First-principles data

[r2SCAN meta-GGA] GaNaP in C2/m, no. 12: phononic thermal conductivity κph parallel to the crystallographic a axis at 300 K from the BTE at the r2SCAN level = 6.51 W/(m K), b-axis κl at T = 300 K obtained by solving the BTE with the r²SCAN functional = 7.24 W/(m K), phonon thermal conductivity along the c axis at 300 K from r2SCAN Boltzmann transport calculations = 3.12 W/(m K), phonon mean-free-path at a normalised accumulated thermal conductivity of 0.5 at 300 K (Peierls–Boltzmann equation, r²SCAN) = 36.8 nm, isotopically pure average lattice thermal conductivity at 300 K (r2SCAN, BTE) = 5.57 W/(m K), 4-phonon to total scattering rate ratio for heat-carrying modes (phonon BTE, r2SCAN, 300 K) = 8.0 %
[r2SCAN meta-GGA] Ce7ZrO16 in P4/mmm: modulus of elasticity in shear = 81 GPa, Young's modulus = 213 GPa
[HSE06 hybrid DFT] Sc3BiO7 in Cmcm, no. 63: total magnetic moment per atom = 0.00 μB per atom
[r2SCAN+rVV10] InSbTe3 in R3m, no. 160: lowest zone-center optical phonon frequency = 38 cm⁻¹, maximum zone-center phonon frequency with LO-TO splitting = 170 cm⁻¹, mean polar phonon frequency = 62 cm⁻¹